Calculated properties

formula  space group  case  functional  remark  result
bare AlN (10-10) substrate  -  F atom (bonded to W; F-W 1.82 Å; one of 2 alike) of intact adsorbed WF6, coverage 1.08 per nm²  PBEsol ΔSCF on r²SCAN+rVV10 geometries  its lab check passed, but had no case like this; partly dissociated, with a bond stretched by over 18%; at best metastable, as a reacted form is lower; less sure, as electrons probably drifted into a level that the hole pulls down  F 1s core-electron binding energy (CEBE) from the adsorbate-free substrate's vacuum level on a scale anchored to one measured line 691.00 eV
Si2N2O  Cmc21, #36  N_O–v_O pair, charge 0, spin 1/2, about Cs symmetry, nucleus: Si with 4 N at 1.69 to 1.73 Å, 1.69 Å from the atom with the most spin, mean of 2 alike  PBEsol on HSE06 geometries  -  net unpaired spin inside the atomic Voronoi polyhedron 0.001 electrons
TS2 for aqueous Si–O hydrolysis of SiF3-OSiH3 (SiO2 cluster model) by H2O  -  3 further explicit waters, in pure water, associative path; at this point: H transfer  ωB97M-V/SMD//B3LYP-D4  -  Si(central)–O(leaving) Wiberg index 0.69; intrinsic atomic orbital partial charge on the central silicon atom 2.02 e; leaving-oxygen IAO charge -1.03 e
gas-phase negative ion formation via e⁻ + GaF2Cl → GaFCl + F⁻  -  -  ωB97M-V//ωB97X-D3(BJ)  not checked against measurements  0 K thermochemical limit for the reaction 1.78 eV
Ge-H bond cleavage in Ge(SiH3)2(OH)-H (SiGe cluster model) by aqueous HF2⁻  -  3 further explicit waters, etchant at 1 mol/L, direct path with no adduct  LC-ωPBE-D3(BJ)/SMD//B3LYP-D4  this method missed its lab check; the change with temperature is unreliable; ωB97M-V's barriers for Ge and SiGe are far above those from measured etch rates  log10 of the Eyring rate constant per bond (s⁻¹) at 80 °C and 1 M etchant -6.2
ion-pair process e⁻ + Sn(SiCl3)Cl3 → [SnCl3]⁻ + [SiCl3]⁺ + e⁻ (gas phase)  -  -  ωB97M-V//ωB97X-D3(BJ)  not checked against measurements  0 K thermochemical limit for the reaction 6.30 eV
gaseous FeCpI(CO)2  -  -  ωB97M-V//PBE0-D3(BJ)  -  multiplicity (2S + 1) of the ground state 1
rutile TiO2 with 1 Ca for Ti and 2 Ta for Ti in 16 formula units  -  lowest arrangement found, stress-free, space group P1, the ideal rutile cell's axes a ≤ b  r²SCAN+rVV10  not checked against measurements; the rutile cell can't hold a distortion that may lower it; functionals disagree on how polar it is; undoped rutile TiO2 comes out much too soft; includes local shifts around the defects  mean Ti polar displacement along the a axis 0.027 Å; mean Ti polar displacement along the b axis 0.025 Å; average polar displacement of Ti along c 0.029 Å